According to DFT-HSE06, Ir$_{2}$PtNi (I-4m2) (on the lattice of Ir2CoNi) has a total magnetic moment per atom of 0.3 μB per atom.
According to DFT (LDA), Zr$_{5}$Sn$_{3}$O$_{16}$ (P1) has a hole conductivity effective mass (directional harmonic mean) of 2.712 m₀.
At the DFT-PBEsol level, Ti$_{4}$RhPd (P4/mmm) shows a mean atomic volume of 15 Å^3/atom.
At the r²SCAN+SOC level, Zr$_{4}$TiAg (P4/mmm) shows a ΔH$_{f}$ of 0.0 eV/atom.